Computed values

| Crystal | Space group | System | lab value | Functional | Theoretical band gap [eV] |
|---|---|---|---|---|---|
| indium gallium oxide InGaO$_{3}$ | R3c, rhombohedral | - | InGaO3 (β-Ga2O3 type, C2/m): band gap = 3.3 eV (approximate) | rSCAN | 2.34 |
| Nb1 S4 Se2 W2 | Cm, monoclinic | two-dimensional crystal, 2 monolayers | - | optB88-vdW | 0.00 |